First-principles data

We ran r2SCAN+rVV10 on the reaction Ge-Se + H2O → Ge-OH + H-Se of one molecule with one Ge-Se bond in vitreous GeSe (at one 2.52 Å bond picked for a low transition state, with the attacked Ge bonded to 3 Se, and the leaving Se to 2 Ge at an angle of 89° to the bond, at the transition state) (remark: a learned potential made the glass; the attacked bond doesn't fully break; a higher saddle may lie on the way) and found that its Bader charge on Ge at the site of attack is 0.96 e, its q_Bader(leaving Se) is -0.37 e, its partial charge (Bader) on the molecule's O is -1.26 e and its Bader charge of the transferred hydrogen is 0.20 e.